crystal & symmetry & system & theory & result \\
\hline
Sc$_{2}$GeTe$_{4}$ & C2/m, monoclinic & at 300 K & r2SCAN+rVV10 & frequency below which heat is carried (50%) 38 cm-1; frequency below which heat is carried (90%) 113 cm-1 \\
SrMnGe & P4/nmm, tetragonal & at 300 K & r2SCAN+rVV10 & median free path (heat carriers) 24 nm; median speed (heat carriers) 2.2 km/s; median lifetime (heat carriers) 11 ps \\
Zn2GaPN4 & I-4 & at 300 K & r2SCAN meta-GGA & lattice thermal conductivity within one 100 nm grain (a) 13 W/(m K); lattice thermal conductivity within one 100 nm grain (b) 13 W/(m K); lattice thermal conductivity within one 100 nm grain (c) 13 W/(m K) \\
La$_{3}$SbN$_{2}$ & Pmmn, orthorhombic & at 300 K & r2SCAN meta-GGA & cubic forces at classical thermal displacements percent of harmonic 15; four phonon percent of heat carrying phonons scattering 8; tunnelling percent of conductivity 5 \\